DFT results

The reaction O-H* + MoCp2H2 → O-MoH2(C5H5)* + CpH (MoCp2H2 = bis(cyclopentadienyl)dihydridomolybdenum) on β-Si3N4(0001) with 6.0 × 10¹⁴ cm⁻² OH and 6.0 × 10¹⁴ cm⁻² NH (1.50 nm² cell) was studied in HSE06-D3(BJ)//r²SCAN+rVV10 (remark: not checked against measurements; the slab has a lower form), where its adsorbed-product state energy with respect to the isolated reactants equals 0.06 eV, its overall reaction energy, separated reactants to separated products equals 1.07 eV and its by-product desorption energy equals 1.01 eV.
A germanium-for-zirconium substitution in ordered Hf0.5Zr0.5O2 in Cmmm, No. 65 was studied in r²SCAN with HSE06 band edges + a polaron self-interaction correction (remark: the host's gap may be too narrow), where its charge-state transition level (+/0) referenced to the VBM equals 0.73 eV and its charge-state transition level (+/0) under the CBM equals 4.57 eV.
Within PBEsol ΔSCF on r²SCAN geometries, the boron–vacancy complex (B_Si–V_N) in N2OSi2 in Cmc2_1, No. 36 (charge 0, atom: N with 1 B at 1.46 Å and 2 Si at 1.74 Å, 1.5 Å from the defect) (remark: such values missed their lab check) is found to have a N 1s BE shift vs. pristine crystal of 0.25 eV.
Al on Cu's site paired with one Cu vacancy in Cu2Al3 in P-3m1 was studied in PBEsol + transition-state theory with r²SCAN vibrations (remark: the same calculation in r2SCAN missed its lab check on diffusion in compounds; a lower path may exist), where its log10 of the defect diffusivity in the basal plane in cm²/s at 300 °C equals -10.3.
An O atom (bonded to 4 In; 3.47 Å from the defect) at an O vacancy (charge +2; the missing O was bonded to 2 In and 2 Zn; nearest metals In at 2.0 Å, Zn at 2.3 Å, Zn at 2.3 Å, In at 3.0 Å and Zn at 3.4 Å) in amorphous 3:1:1 indium-gallium-zinc oxide was studied in HSE06 on r²SCAN geometries (remark: such values missed their lab check; a learned potential made the glass; includes a lasting rearrangement of the glass), where its ¹⁷O NMR quadrupolar coupling parameter C_Q equals -2.93 MHz.
a single gas-phase pair of neutral C and Mo atoms (lowest electronic state found, head-on collision, by centre-of-mass energy) was studied in scalar-relativistic MP2 (remark: not checked against measurements), where its distance of closest approach at 1 eV equals 1.279 angstrom, its distance of closest approach at 3 eV equals 1.240 angstrom, its distance of closest approach at 10 eV equals 1.146 angstrom, its distance of closest approach at 30 eV equals 1.005 angstrom, its distance of closest approach at 100 eV equals 0.808 angstrom and its distance of closest approach at 300 eV equals 0.606 angstrom.
Within PBE0-D3(BJ)//ωB97X-D3(BJ), the gas-phase ion-pair formation e⁻ + InMe3(thf) → InMe3⁻ + THF⁺ + e⁻ (thf: tetrahydrofuran) (remark: not checked against measurements) is found to have a thermochemical threshold Eth(0 K) of 9.35 eV.
a single gas-phase pair of neutral Mo and Rh atoms (lowest electronic state found, head-on collision, by centre-of-mass energy) was studied in scalar-relativistic PBE0 (remark: not checked against measurements), where its distance of closest approach at 1 eV equals 1.742 angstrom, its distance of closest approach at 3 eV equals 1.663 angstrom, its distance of closest approach at 10 eV equals 1.519 angstrom, its distance of closest approach at 30 eV equals 1.343 angstrom, its distance of closest approach at 100 eV equals 1.119 angstrom and its distance of closest approach at 300 eV equals 0.907 angstrom.
Within r²SCAN+rVV10, Ag/GaS monolayer with one upper-face S monovacancy (one Ag atom, no substrate) (where it lands from below) (remark: this method missed its lab check) is found to have a height above the mid-plane of the sheet of -3.95 angstrom.
Within rev-vdW-DF2 with HSE06 band edges, interstitial O in B4C in Cm (with the pure elements as reservoirs) (remark: a lower state may be missing; not checked against measurements) is found to have a defect formation energy with EF halfway between the VBM and CBM of -1.83 eV and a stable charge state q at midgap EF of 0.00 e.
a freestanding HfO2 membrane with (100) faces and 6 cation layers, derived from the polar oIII polymorph (Pca2_1) (polar axis c, at +1.5% biaxial strain, bare) was studied in one-shot HSE06 on r²SCAN+rVV10 orbitals and geometries (remark: not checked against measurements; it may have no barrier to the lower form; only metastable), where its specific surface energy (mean of both faces, relative to the equally strained crystal) equals 1.52 J/m^2 and its relative energy (unstrained monoclinic P21/c bulk taken as zero) equals 503.2 meV per cation.
Cl-covered Al(100) at a coverage of 18.9 Cl atoms/nm², starting from the clean surface (1.27 nm² cell) was studied in r²SCAN+rVV10 (remark: a rebuilt layer, which a real surface needn't reach), where its avg. Bader partial charge prior to modification, surface Al binding 1 added Cl equals 0.00 e, its mean net atomic charge (Bader) after modification, surface Al with 1 added Cl neighbors equals 0.45 e, its mean interatomic distance, prior to modification, along the Al–Al back bonds that stay intact, for surface Al binding 1 added Cl equals 2.846 angstrom and its average length of the unbroken Al–Al back bonds after surface modification, for surface Al atoms with 1 added Cl attached equals 2.841 angstrom.
the Σ33 (714)[11-2] STGB in CsCl-type NiAl was studied in r2SCAN, where its distance from the centre of the largest interstitial void to the nearest atomic nucleus equals 2.08 angstrom.
Within r²SCAN+rVV10, a free-standing (110) film of 8 cation layers cut from monoclinic (P21/c) ZrO2 (with 3 HF taken up on each face per 39 Å² cell) (remark: not checked against measurements) is found to have an average bond length of surface F bonded to 1 cation of 1.99 angstrom, an avg. Bader charge of surface F (1-fold cation-coordinated) of -0.74 e, an average bond length d_avg of surface F coordinated to 2 metal atoms of 2.16 angstrom, a mean Bader charge qB of μ_2-F at the surface of -0.78 e, an average bond length d_avg of surface O coordinated to 3 metal atoms of 2.09 angstrom and a mean Bader charge qB of μ_3-O at the surface of -1.30 e.
Within r²SCAN+rVV10, Mg and Hf co-doped wurtzite GaN (16.7% and 16.7% of cation sites, respectively) ((0001) film at -2% biaxial strain, one quasi-random Ga32Mg8Hf8N48 cell, single domain) (remark: not checked against measurements) is found to have an elastic tensor component C11 of 309 GPa, an elastic tensor component C12 of 151 GPa, an elastic tensor component C13 of 119 GPa, an elastic tensor component C33 of 302 GPa and an elastic tensor component C44 of 70 GPa.
Within LC-ωPBE-D3(BJ)/SMD//B3LYP-D4, the aqueous cleavage of the Si-N bond of Si(NHSiH3)(OSiH3)(OH)-NHSiH3 (a cluster model of silicon oxynitride) by HF (3 further explicit waters, etchant at 1 mol/L, an alternative to the lowest path found, associative path) (remark: this method missed its lab check; ωB97M-V's Si-N barriers are far below those from measured etch rates) is found to have a Gibbs free energy barrier at 25 °C (largest rise from the reactants or any preceding minimum) of 54.0 kJ/mol.
Within ωB97M-V/SMD//B3LYP-D4, NH4⁺-assisted Si–Ge cleavage by aqueous HF2⁻ in the Si(GeH3)(OH)2-GeH3 model of SiGe (3 further explicit waters, etchant at 1 mol/L, its parts already together, associative path) (remark: this method missed its lab check) is found to have a free energy of the product complex with respect to the isolated reactants at 25 °C of -88.1 kJ/mol.
the gas-phase dissociative electron attachment e⁻ + LaH(vinyl)2 → La(vinyl)2⁻ + H was studied in B2GP-PLYP-D3(BJ)//ωB97X-D3(BJ) (remark: not checked against measurements), where its thermochemical threshold Eth(0 K) equals 2.24 eV.
Within LAK on r²SCAN geometries, an O atom (bonded to 4 Zn; 2.79 Å from the defect) at an O vacancy holding two H (charge 0; as two H on metals; the missing O was bonded to 4 Zn; nearest metals Zn at 1.7 Å, Zn at 1.8 Å, Zn at 2.8 Å, Zn at 2.9 Å and Zn at 3.7 Å) in amorphous Ga-Zn oxide (Ga:Zn = 1:5) (remark: such values missed their lab check; a learned potential made the glass) is found to have a ¹⁷O NMR quadrupolar coupling parameter C_Q of 2.21 MHz.
Within ωB97M-V/SMD//B3LYP-D4, the fifth transition state in the aqueous cleavage of the Si-N bond of Si(NH2)2F-NHSiH3 (a cluster model of silicon nitride) by HF2⁻ (1 further explicit water, etchant at 1 mol/L, associative path; at this point: H transfer) is found to have a Si-N WBO (bond to leaving group) of 0.36, a central Si atomic charge (IAO) of 1.86 e and an IAO atomic charge on the departing N atom of -0.95 e.
Within B2GP-PLYP-D3(BJ)//ωB97X-D3(BJ), the gas-phase dissociative electron attachment e⁻ + TiCl3(NC4H8) → TiCl3 + NC4H8⁻ (ligand: pyrrolidino) (remark: not checked against measurements) is found to have a thermochemical threshold Eth(0 K) of 2.90 eV.
Within HSE06-D3(BJ)//r²SCAN+rVV10 with a CCSD(T) cluster correction, the etch step (*Si)(*SiH)2SiH + HCl(g) → (*Si)(*SiH)2SiCl + H2(g) (HCl replacing H) on Si(110):H (1 H per top Si) (1.25 nm² cell) (remark: r2SCAN+rVV10 missed its lab check on barriers) is found to have a forward barrier from the adsorbed state of 1.66 eV, a transition-state energy relative to the separated reactants of 1.54 eV and a reverse barrier from the adsorbed products of 1.60 eV.
Within scalar-relativistic Hartree-Fock, a single gas-phase pair of neutral Tc and Pt atoms (lowest electronic state found, head-on collision, by centre-of-mass energy) (remark: not checked against measurements; lacks spin-orbit coupling, which matters here) is found to have a distance of closest approach at 1 eV of 2.080 angstrom, a distance of closest approach at 3 eV of 1.946 angstrom, a distance of closest approach at 10 eV of 1.712 angstrom, a distance of closest approach at 30 eV of 1.454 angstrom and a distance of closest approach at 100 eV of 1.191 angstrom.
A free-standing 1.17 nm thick (001) film of MoSi2 in I4/mmm (9 atomic layers, both faces Si-terminated and cut 1.29 Å above the next Mo layer) was studied in r2SCAN (remark: not checked against measurements), where its energy per atom relative to the bulk crystal at 0 K equals 0.350 eV atom⁻¹ and its effective surface energy γ_eff at 0 K (excess energy per nominal area) equals 2.46 J/m^2.